Calculated properties

r²SCAN+rVV10 run on BaCd₂Sb₂ (P3̄m1, no. 164) finished: ρ_calc = 6.26 g/cm3, energy relative to competing phases = -59 meV per atom, cohesion energy = 2.78 eV per atom